Formula & Symmetry & Case & Functional & Remark & Energy of substitution [eV] \\
\hline
HfMoN₆Nb₄ & No. 146 & W_Hf, 1 in 4 & PBEsol & - & 3.39 \\
defect stannite zinc selenogallate & - & Si_Ga, 1 in 10 & vdW-DF3-opt1 & doubtful: it includes the strain energy of another functional's geometry & 1.64 \\
C₄FeK₂O₄ & No. 70 & Co_Fe, 1 in 4 & r2SCAN+rVV10 & - & 1.91 \\
BaInPt₂ & No. 194 & Rb_Ba, 1 in 8 & WC & doubtful: it includes the strain energy of another functional's geometry & 1.97 \\
Al₆La₂Zn₃ & No. 157 & Lu_La, 1 in 6 & HSE06 & - & 0.85 \\
GaN₆Sc₅ & No. 47 & C_N (site 2 of 4), 1 in 24 & MACE-MPA-0 (machine-learned potential) & - & 2.93 \\
CGeSi₂ & No. 25 & B_Si (site 6 of 6), 1 in 24 & HSE06 & doubtful: it includes the strain energy of another functional's geometry & -0.67 \\
stannite Cu2HgSnSe4 & I-42m & Ag substituting for Cu, 1 in 8 & LDA & doubtful: it includes the strain energy of another functional's geometry & 0.34 \\